{"formula": "zinc blende Si0.5Ge0.5", "case": "Si self-interstitial, an ordered alloy, charge +1, spin 1/2, about C1 symmetry, nucleus: Ge with 5 Si at 2.39 to 2.76 Å and 2 Ge at 2.49 to 2.77 Å, part of the defect, 2.39 Å from the atom with the most spin", "xc": "DFT-HSE06", "remark": "this charge is never the stable one; sensitive to the k-mesh; rough, as it's sensitive to the k-mesh; the isotropic part lacks core polarization", "isotropic ⁷³Ge hyperfine coupling a [MHz]": 4.73, "axial ⁷³Ge hyperfine coupling b (A∥ = a + 2b) [MHz]": -6.20}
{"formula": "alpha-quartz GeO2", "case": "oxygen divacancy, charge +1, spin 1/2, about C1 symmetry, nucleus: Ge with 2 O at 1.78 Å and 1 Ge at 2.56 Å, with the most spin", "xc": "DD-PBE0 on HSE06 geometries", "remark": "this charge is never the stable one; the isotropic part lacks core polarization", "isotropic ⁷³Ge hyperfine coupling a [MHz]": -405, "axial ⁷³Ge hyperfine coupling b (A∥ = a + 2b) [MHz]": -22.6}
{"formula": "diamond-cubic Ge", "sg": "Fd-3m", "case": "vacancy of Ge, at the measured lattice, charge -2, spin 1, about C3v symmetry, nucleus: Ge with 4 Ge at 2.46 to 2.52 Å, 4.44 Å from the atom with the most spin, mean of 3 alike", "xc": "r2SCAN on HSE06 geometries", "remark": "the ground state is unsure; probably depends on the cell's size; sensitive to the k-mesh; the isotropic part lacks core polarization", "isotropic ⁷³Ge hyperfine coupling a [MHz]": -3.93, "axial ⁷³Ge hyperfine coupling b (A∥ = a + 2b) [MHz]": -0.54}